ωB97M(2)//PBE0-D3(BJ) predicts that the gas-phase reaction Al(C2H5)2(EtCp) → Al(C2H5)(EtCp) + C2H5 (remark: not checked against measurements) has a ΔHr(T = 298 K) of 306.6 kJ mol⁻¹.
optB88-vdW//rev-vdW-DF2 gives Mo(CO) adsorbate on the silicon-terminated (112) face of tetragonal-phase MoSi2 (remark: the same calculation in rev-vdW-DF2 missed its lab check) a formation energy referenced to solid Mo and gas-phase CH4, H2O and H2 of 1.40 eV.
ωB97M-V//r2SCAN+rVV10 gives the reaction Mo(CO)6 → Mo(CO)5* + CO at a full inhibitor layer of 1,2,4-triazole (bound by triazole + OH* → C2H2N3* + H2O; 3.4 per nm²), less one molecule per cell, on amorphous SiO2 with 4.1 OH per nm² (1.45 nm² cell) (remark: not checked against measurements; one patch of a glass that a learned potential made; the slab has a lower form) a ΔETS (vs. separated reactants) of 0.90 eV, an ETS − EIS, with the adsorbed state as initial state (IS) of 1.65 eV, an increase in TS energy caused by the inhibitor, relative to the uninhibited surface, each at its best site of 0.68 eV, a reaction energy before product desorption, relative to the separated reactants of 0.42 eV and an overall energy change of reaction from isolated reactants to isolated products of 0.77 eV.
LAK on r2SCAN geometries predicts that an O atom (bonded to 2 In, 1 Ga and 1 Zn; 3.79 Å from the defect) at an O vacancy holding two H (charge +2; as one H on metal and a hydroxyl; the missing O was bonded to 4 In; nearest metals In at 2.0 Å, In at 2.3 Å, In at 2.4 Å, In at 2.7 Å and In at 3.6 Å) in amorphous indium gallium zinc oxide with an atomic ratio of In:Ga:Zn = 2:1:1 (remark: such values missed their lab check; a learned potential made the glass) has an oxygen-17 quadrupolar coupling C_Q of 2.58 MHz.
PW6B95-D3(BJ)//ωB97X-D3(BJ) gives the gas-phase ligand exchange Ru(Me-amd)2(CO)2 + SiH2Cl2 → Ru(Me-amd)Cl(CO)2 + SiH2ClN(C(CH3)(NCH3))(CH3) (Me-amd: N,N'-dimethylacetamidinate) (remark: not checked against measurements; the saddle lies below the separated products) a H(TS) − H(separated reactants) at 298 K on the singlet (S = 0) surface of 5.7 kJ mol⁻¹.
optB88-vdW//rev-vdW-DF2 predicts that the reaction Mo(PhEt)2(g) + 22 CH3CH(CH3)OH(g) → Mo(s) + 22 CH3C(CH3)O(g) + 16 CH4(g) (PhEt: ethylbenzene) (remark: this method missed its lab check, putting depositions too far uphill) has an E_elec(products) − E_elec(reactants) of -1.06 eV, a reaction Gibbs energy at 200 °C with all gaseous species at partial pressures of 1 bar of -15.67 eV, a reaction Gibbs energy at 300 °C with all gaseous species at partial pressures of 1 bar of -18.25 eV and a reaction Gibbs energy at 400 °C with all gaseous species at partial pressures of 1 bar of -20.82 eV.
PBEsol ΔSCF on r2SCAN+rVV10 geometries gives a Si atom (bonded to 4 I, and to Al of the surface) of intact adsorbed SiI4 on bare (110) face of RuAl (coverage = 1.00/nm2) (remark: not checked against measurements; at best metastable, as a reacted form is lower) a ΔBE(Si 2p3/2) vs. Si bonded to 4 I in gas-phase SiI4, after adding the work function Φ of the adsorbate-free surface of -3.41 eV.
r2SCAN+rVV10 predicts that the reaction Si-O + HF → Si-F + H-O of one molecule with one Si-O bond in a-SiOCN containing 11 at.% H (Si40O40N18C10H14 cell) (transition state for one representative 1.62 Å bond, attacked Si coordinated to 3 O and 1 N, leaving O coordinated to 2 Si at 120° to that bond) (remark: the glass is a bond-switching model; the attacked bond doesn't fully break; a higher saddle may lie on the way) has a Bader charge on the attacked Si atom of 3.22 e, a Bader charge on the leaving O atom of -1.57 e, a q_Bader(F of the molecule) of -0.81 e and a partial charge (Bader) on the transferred H of 0.70 e.